formula	symmetry	system	functional	remark	result
monoclinic HfO2	P21/c	interstitial W, net spin 1 μB at charge +5 and 0 μB at charge +4	HISS	the spin is unsure; an unsure charge correction; this method missed its lab check	ε(+5/+4) − E_v 2.35 eV; E_c − ε(+5/+4) 4.23 eV
1T-HfS2	-	Au interstitial defect (Au_{i})	r2SCAN+rVV10 with HSE06 band edges	a lower state may be missing; spin-orbit coupling matters here, and is left out; less sure for a partly filled d or f shell; a charge may not be stable	ε(+2/+1) − E_v 0.54 eV; E_c − ε(+2/+1) 1.32 eV
beta-Si3N4	P63/m	C on Si's site next to C on Si's site, in its lowest form at each charge	r²SCAN	the pair may not be bound; not checked against measurements	ε(+1/0) − E_v 0.66 eV; pressure coefficient of ε(+1/0) − E_V 33 meV/GPa; pressure derivative of the (+1/0) level depth below the conduction-band minimum -18 meV/GPa
luzonite-type Ga3AlAs4	-	B interstitial defect (B_{i}), atomically ordered alloy	DD-RSH-CAM	a lower state may be missing; a charge may not be stable; the guest may have taken a host atom's site; this method missed its lab check	ε(+3/+1) − E_v 0.02 eV; E_c − ε(+3/+1) 1.87 eV
MgZnSe2	P-4m2	Au substitutional on Zn (AuZn), atomically ordered alloy	DD-RSH-CAM	spin-orbit coupling matters here, and is left out; less sure for a partly filled d or f shell; this method missed its lab check	ε(+1/0) − E_v 0.62 eV; E_c − ε(+1/0) 3.13 eV; ε(0/-1) − E_v 1.33 eV; E_c − ε(0/-1) 2.42 eV
C-type Dy2O3	-	Re substitutional on Dy (ReDy), lattice site of multiplicity 8 and Wyckoff letter a, bonded to 6 O, bond lengths averaging 2.28 Å	r2SCAN with HSE06 band edges	spin-orbit coupling matters here, and is left out; less sure for a partly filled d or f shell; the host's gap may be too narrow	ε(+3/+2) − E_v 1.85 eV; E_c − ε(+3/+2) 3.60 eV; ε(+2/+1) − E_v 2.34 eV; E_c − ε(+2/+1) 3.11 eV; ε(+1/0) − E_v 4.40 eV; E_c − ε(+1/0) 1.05 eV
an adatom of Au on free-standing monolayer BiOCl	-	-	dielectric-dependent range-separated hybrid r2SCAN	a shallow level, mostly set by the cell's size; depends on the cell's size; the same atoms are lower as another defect; one charge is never the lowest in HSE06 (negative U); such values missed their lab check	ε(+1/0) − E_v 4.33 eV; E_c − ε(+1/0) 0.60 eV; vacuum-aligned ε(+1/0) -4.48 eV
rhombohedral YOF	-	As substitutional on O (AsO)	G₀W₀@r2SCAN + r2SCAN relaxation energies	an unsure finite-size correction; the host's gap may be too narrow; not converged with the cell's size; not checked against measurements	ε(+5/+3) − E_v 2.91 eV
alpha-Al2O3	R-3c	complex formed by a F substitutional on O and a vacancy on the O sublattice (FO–VO), spin magnetic moments of 1 and 0 μB in charge states +2 and +1, respectively	r²SCAN	the pair isn't bound at some charges; this method missed its lab check	ε(+2/+1) − E_v 2.88 eV; E_c − ε(+2/+1) 4.27 eV
Ta3N5	Cmcm	Pb substitutional on Ta (PbTa), 8f Wyckoff site, 6 N neighbours, mean distance 2.09 Å	HSE	spin-orbit coupling matters here, and is left out; a charge may not be stable; not checked against measurements	ε(-1/-3) − E_v 2.21 eV; E_c − ε(-1/-3) 0.07 eV
α-quartz SiO2	-	complex formed by a S substitutional on O and a Sn substitutional on Si (SO–SnSi), lowest formation energy configuration for each q	DD-r2SCAN	not checked against measurements	ε(0/-1) − E_v 7.96 eV; pressure coefficient of ε(0/-1) − E_V 78 meV/GPa; pressure derivative of the (0/-1) level depth below the conduction-band minimum 51 meV/GPa
Si2CN4	Aea2	Ag on Si's site	G₀W₀@r2SCAN + r2SCAN relaxation energies	less sure for a partly filled d or f shell; the host's gap may be too narrow; a doubtful quasiparticle; not converged with the cell's size; not checked against measurements	ε(+1/-1) − E_v 2.14 eV